DFT results

Crystal, System, Theory, As height above the topmost atoms of the clean surface [Å], Distance of As from the ideal lattice position [Å], As–Si nearest-neighbour distance [Å], As–Ti nearest-neighbour distance [Å], Atoms-in-molecules (AIM) charge of arsenic [e], Largest atomic displacement in the host lattice [Å]
As in place of one Ti atom 5.1 Å below the Si/Ti-terminated TiSi(210) surface, axes b < c < a, rev-vdW-DF2, -5.42, 0.57, 2.32, 2.76, -0.55, 0.27